Computed values

GGA-PBEsol gives CaCAs₂ (space group R3̄m, rhombohedral) an elastic constant C44 of -1.70 GPa.